YRhSi(100) surface (Pnma), a half-occupied layer of Y termination above Rh by r2SCAN → tensile surface stress averaged over directions 1.9 N/m
Mn₃SbTe₃(0001) surface (P6₃/m), Mn₃SbTe₃ termination above Mn₃SbTe₃ by r2SCAN+rVV10 → tensile surface stress averaged over directions 0.2 N/m
C₄H₇InO₅(110) surface (Cmcm), H termination above 2 H, C, CH, HO₂ and C by r2SCAN+rVV10 → tensile surface stress averaged over directions 0.1 N/m
Sr2LuIrO6 (P21/c), (010) surface, ending in O over O and Sr by r2SCAN → tensile surface stress averaged over directions -0.3 N/m
ordered InTe₀.₇₅Se₀.₂₅(101̄) surface (P2/c), In₄Te₃Se termination above In₄Te₃Se by r2SCAN+rVV10 → tensile surface stress averaged over directions 1.4 N/m
CaLa₅Te₆(131) surface (C2/m), CaLa₅Te₆ termination above CaLa₅Te₆ by r2SCAN+rVV10 → tensile surface stress averaged over directions 1.2 N/m
Ba₂SiP₂(010) surface (P2₁/c), Ba termination above Ba and 2 P by r2SCAN+rVV10 → tensile surface stress averaged over directions 0.5 N/m
ordered In₀.₇₅Al₀.₂₅N(010) surface (Cm), In₃AlN₄ termination above In₃AlN₄ by r2SCAN → tensile surface stress averaged over directions -0.3 N/m
LiAlCl₄(100) surface (P2₁/c), Cl termination above Li by r2SCAN → tensile surface stress averaged over directions 0.0 N/m
C₆H₆CuN₅(010) surface (Pmmn), 2 H (out of NH₂) termination above C, H, C, N (out of NH₂), CuC₂N₃, NH₂, C, C, H, H, C, C and NH₂ by r2SCAN+rVV10 → tensile surface stress averaged over directions -0.2 N/m
Zr₃InC(010) surface (Cmcm), a half-occupied layer of In termination above 2 Zr by r2SCAN → tensile surface stress averaged over directions 2.7 N/m
Yb₂Cr₂C₃(100) surface (C2/m), C termination above Cr by r2SCAN → tensile surface stress averaged over directions -0.9 N/m
Cu₂ZrTe₃(100) surface (C2/m), Cu termination above Te by r2SCAN+rVV10 → tensile surface stress averaged over directions -0.4 N/m
EuAl₂Ge(210) surface (Pnma), Al termination above Ge by r2SCAN → tensile surface stress averaged over directions 1.0 N/m
CaPtSi (Pnma), (001) surface, ending in Ca over Pt by r2SCAN → tensile surface stress averaged over directions 2.0 N/m
4H-ZnS(213̄0) surface, ZnS termination above Zn₂S₂ by r2SCAN → tensile surface stress averaged over directions 0.1 N/m
FePd5 (Cmmm), (010) surface, ending in 2 Pd over FePd by r2SCAN → tensile surface stress averaged over directions 1.7 N/m
Rb₃W₂Cl₉(101̄0) surface (P6₃/mmc), a half-occupied layer of RbCl termination above 2 Cl by r2SCAN+U+rVV10 → tensile surface stress averaged over directions 0.0 N/m
Co2(TeO3)F2 (Pnma), (001) surface, ending in Te over 2 O (out of O2F2), 2 F (out of O2F2), O and 2 Co by r2SCAN+U → tensile surface stress averaged over directions 0.7 N/m
BaNiZrS₃(100) surface (Cmcm), BaNiZrS₃ termination above BaNiZrS₃ by r2SCAN → tensile surface stress averaged over directions 0.8 N/m
NiSi(110) surface (Pmmn), NiSi termination above NiSi by r2SCAN → tensile surface stress averaged over directions 4.1 N/m
TlCuSe(100) surface (P4/nmm), a half-occupied layer of TlCuSe termination above TlCuSe by r2SCAN+rVV10 → tensile surface stress averaged over directions 0.1 N/m
NiPd5 (P4/mmm), (100) surface, ending in half a plane of NiPd2 over 3 Pd by r2SCAN → tensile surface stress averaged over directions 1.6 N/m
ScCoGe(001) surface (Pnma), Sc termination above Ge by r2SCAN → tensile surface stress averaged over directions 0.8 N/m
Hf₄C₃N(101̄1) surface (R3̄m), a half-occupied layer of N termination above Hf by r2SCAN → tensile surface stress averaged over directions -2.3 N/m
Ni₃ZnB₂(001) surface (C2/m), Zn termination above Ni by r2SCAN → tensile surface stress averaged over directions 1.4 N/m
Sc4Se3S (Cmmm), (110) surface, ending in half a plane of Se over 2 Sc by r2SCAN → tensile surface stress averaged over directions 1.5 N/m
ordered SbTe₀.₅Se₂.₅(100) surface (Cmcm), Sb₂TeSe₅ termination above Sb₂TeSe₅ by r2SCAN+rVV10 → tensile surface stress averaged over directions -0.5 N/m
ScRhGe(001) surface (Pnma), Sc termination above Ge by r2SCAN → tensile surface stress averaged over directions 0.8 N/m
TaRuP(210) surface (Pnma), P termination above Ta by r2SCAN → tensile surface stress averaged over directions 2.9 N/m
LaAuAl(101) surface (Pnma), La termination above LaAu by r2SCAN → tensile surface stress averaged over directions 1.1 N/m
Cs₂Ge₂Se₅(110) surface (C2/c), Cs termination above Se and 2 Se by r2SCAN+rVV10 → tensile surface stress averaged over directions 0.1 N/m